When Br substituting for F (next to 1 Ga) in MgAg2GaF7 (Imma) (1 in 28) is calculated with LDA (remark: doubtful: it includes the strain energy of another functional's geometry), the energy of substitution is 1.55 eV.

When antimony at the polonium position in hexagonal TiPo (P63/mmc) (substitution level 1/18) is calculated with PBEsol (remark: doubtful: it relaxed to a cell whose proportions differ from the given one's by over 8%), the energy of substitution is -0.63 eV.

When Sb substituting for Ge (8-fold site) in La2ScRh4Ge3 (C222) (1 in 9) is calculated with r2SCAN+D3(BJ) (remark: doubtful: it includes the strain energy of another functional's geometry), the energy of substitution is -0.40 eV.

We ran PBEsol on iron at the ruthenium position in trigonal Ru2Co (P-3m1) (substitution level 1/18) and found that its energy of substitution is -0.08 eV.

When Zn substituting for Ga in MgPd2Ga (P4/mmm) (1 in 8) is calculated with PBEsol (remark: doubtful: it relaxed to a cell whose proportions differ from the given one's by over 8%), the energy of substitution is 0.18 eV.

When gallium at the zinc position (next to 1 Ni and 2 Zn) in orthorhombic La2NiZn3 (Pmm2) (substitution level 1/12) is calculated with PBEsol, the energy of substitution is -0.54 eV.

We ran r2SCAN on boron at the germanium position in stannite copper cobalt germanium sulfide (substitution level 1/4) (remark: not the ground state) and found that its energy of substitution is 0.34 eV.

When silver at the mercury position (site 2 of 3) in monoclinic Hg3Zn2Se5 (Cm) (substitution level 1/9) is calculated with optB86b-vdW (remark: doubtful: it includes the strain energy of another functional's geometry), the energy of substitution is 0.52 eV.

We ran HSE06 on tellurium at the antimony position (site 2 of 8) in monoclinic Ga5Al3Sb8 (Cm) (substitution level 1/24) (remark: doubtful: it includes the strain energy of another functional's geometry) and found that its energy of substitution is 0.62 eV.

We ran LDA on sulfur at the antimony position in tetragonal Ga4GeSb2Se (I-42m) (substitution level 1/10) (remark: doubtful: it includes the strain energy of another functional's geometry) and found that its energy of substitution is -0.79 eV.

We ran r2SCAN+rVV10 on iron at the copper position (4-fold site) in cubic SrCu7O12 (Im-3) (substitution level 1/14) (remark: doubtful: it includes the strain energy of another functional's geometry) and found that its energy of substitution is -2.53 eV.

When cerium at the niobium position in triclinic Cu3Nb2O8 (P-1) (substitution level 1/4) is calculated with r2SCAN (remark: not the ground state; doubtful), the energy of substitution is 0.18 eV.

When ruthenium at the hafnium position in tetragonal dihafnium silicide (I4/mcm) (substitution level 1/16) is calculated with HSE06, the energy of substitution is 1.01 eV.

We ran HSE06 on bismuth at the silicon position in orthorhombic Li2CdSiO4 (Pmn21) (substitution level 1/4) (remark: doubtful: it includes the strain energy of another functional's geometry) and found that its energy of substitution is 8.32 eV.

When selenium at the indium position in roquesite (copper indium sulfide) (substitution level 1/8) is calculated with r2SCAN+rVV10 (remark: doubtful: it includes the strain energy of another functional's geometry), the energy of substitution is 3.44 eV.

When selenium at the sulfur position in cubic Zr2AgS4 (Fd-3m) (substitution level 1/32) is calculated with r2SCAN-L (remark: doubtful: it includes the strain energy of another functional's geometry), the energy of substitution is 0.48 eV.